homogeneous gas-phase ligand metathesis TaI5 + SiH3N(CH3)2 → Ta(N(CH3)2)I4 + SiH3I by transition-state theory with Eckart tunneling on PBE0-D3(BJ)//ωB97X-D3(BJ) (remark: not checked against measurements) => log10 of the bimolecular rate constant in cm³/(molecule·s) at 100 °C (high-pressure limit) -21.6, log10 of the bimolecular rate constant in cm³/(molecule·s) at 200 °C (high-pressure limit) -20.6, log10 of the bimolecular rate constant in cm³/(molecule·s) at 300 °C (high-pressure limit) -19.9, log10 of the bimolecular rate constant in cm³/(molecule·s) at 400 °C (high-pressure limit) -19.3
the gas-phase reaction Ru(C2H5)Cp(CO)2 + cyclo[OSiH2OSiH2OSiH2] → Ru(OSiH2OSiH2OSiH2CH2CH3)Cp(CO)2, second reactant: a molecular model of a siloxane ring of three Si; surface modeled: silica by transition-state theory with Eckart tunneling on PW6B95-D3(BJ)//ωB97X-D3(BJ) (remark: not checked against measurements; part of the path wasn't followed, so the barrier may be higher) => log10 of the bimolecular rate constant in cm³/(molecule·s) at 100 °C (high-pressure limit) -48.6, log10 of the bimolecular rate constant in cm³/(molecule·s) at 200 °C (high-pressure limit) -41.7, log10 of the bimolecular rate constant in cm³/(molecule·s) at 300 °C (high-pressure limit) -37.1, log10 of the bimolecular rate constant in cm³/(molecule·s) at 400 °C (high-pressure limit) -33.9
gas-phase reaction in which CH3CH2I adds oxidatively to the acetylacetonato complex Ir(acac)(CO)2 to produce Ir(C2H5)(acac)I(CO)2, acac: acetylacetonate by transition-state theory with Eckart tunneling on ωB97M-V//ωB97X-D3(BJ) (remark: this method missed its lab check on rates; may be far slower at low pressure; backside and radical paths weren't searched) => log10 of the bimolecular rate constant in cm³/(molecule·s) at 100 °C (high-pressure limit) -39.3, log10 of the bimolecular rate constant in cm³/(molecule·s) at 200 °C (high-pressure limit) -34.2, log10 of the bimolecular rate constant in cm³/(molecule·s) at 300 °C (high-pressure limit) -30.8, log10 of the bimolecular rate constant in cm³/(molecule·s) at 400 °C (high-pressure limit) -28.4
the gas-phase abstraction CoCl2 + H → CoCl + HCl by transition-state theory with Eckart tunneling on ωB97M-V//ωB97X-D3(BJ) (remark: not checked against measurements; in ωB97M-V at 300 °C it's limited by collisions, so only an upper bound; overstated, as the saddle lies below the reactants) => log10 of the bimolecular rate constant in cm³/(molecule·s) at 100 °C (high-pressure limit) -8.7, log10 of the bimolecular rate constant in cm³/(molecule·s) at 200 °C (high-pressure limit) -8.6, log10 of the bimolecular rate constant in cm³/(molecule·s) at 300 °C (high-pressure limit) -8.6, log10 of the bimolecular rate constant in cm³/(molecule·s) at 400 °C (high-pressure limit) -8.5
vapor-phase conversion of Ru(C6H6) into RuH(C6H6)(OH) via H2O oxidative addition by transition-state theory with Eckart tunneling on r2SCAN-D4//ωB97X-D3(BJ) (ωB97X-V for some structures) (remark: the same calculation in ωB97M-V missed its lab check on rates; needs a change of spin, so may be far slower; may be far slower at low pressure) => log10(k∞/cm³ molecule⁻¹ s⁻¹) at 100 °C on the singlet surface -12.9, log10(k∞/cm³ molecule⁻¹ s⁻¹) at 200 °C on the singlet surface -12.9, log10(k∞/cm³ molecule⁻¹ s⁻¹) at 300 °C on the singlet surface -12.9, log10(k∞/cm³ molecule⁻¹ s⁻¹) at 400 °C on the singlet surface -12.8
gas-phase protolysis ScCp3 + HI → ScCp2I + CpH by transition-state theory with Eckart tunneling on PW6B95-D3(BJ)//ωB97X-D3(BJ) (remark: the same calculation in ωB97M-V missed its lab check on rates) => log10 of the bimolecular rate constant in cm³/(molecule·s) at 100 °C (high-pressure limit) -14.6, log10 of the bimolecular rate constant in cm³/(molecule·s) at 200 °C (high-pressure limit) -14.4, log10 of the bimolecular rate constant in cm³/(molecule·s) at 300 °C (high-pressure limit) -14.1, log10 of the bimolecular rate constant in cm³/(molecule·s) at 400 °C (high-pressure limit) -14.0
the gas-phase oxidative addition Mo(CO)5 + HI → MoHI(CO)5 by transition-state theory with Eckart tunneling on r2SCAN-D4//ωB97X-D3(BJ) (remark: the same calculation in ωB97M-V missed its lab check on rates; in ωB97M-V at 300 °C it's limited by collisions, so only an upper bound; part of the path wasn't followed, so the barrier may be higher; one step's saddle wasn't found in DFT; overstated, as the saddle lies below the reactants; may be far slower at low pressure) => log10 of the bimolecular rate constant in cm³/(molecule·s) at 100 °C (high-pressure limit) -9.6, log10 of the bimolecular rate constant in cm³/(molecule·s) at 200 °C (high-pressure limit) -9.6, log10 of the bimolecular rate constant in cm³/(molecule·s) at 300 °C (high-pressure limit) -9.5, log10 of the bimolecular rate constant in cm³/(molecule·s) at 400 °C (high-pressure limit) -9.5
the gas-phase reaction HfCp2Cl2 + cyclo[NHSiH2NHSiH2] → Hf(cyclo[NSiH2NHSiH2])Cp2Cl + HCl, second reactant: a molecular model of a silazane ring of two Si; surface modeled: silicon nitride by transition-state theory with Eckart tunneling on ωB97M-V//ωB97X-D3(BJ) (remark: not checked against measurements; a structure keeps a stray imaginary mode) => log10 of the bimolecular rate constant in cm³/(molecule·s) at 100 °C (high-pressure limit) -20.5, log10 of the bimolecular rate constant in cm³/(molecule·s) at 200 °C (high-pressure limit) -19.3, log10 of the bimolecular rate constant in cm³/(molecule·s) at 300 °C (high-pressure limit) -18.6, log10 of the bimolecular rate constant in cm³/(molecule·s) at 400 °C (high-pressure limit) -18.2